DFT results

hexagonal Re₃Rh intermetallic [P6₃/mmc, No. 194], (0001) face
functional: DFT-r2SCAN
E_vac − E_F: 4.90 eV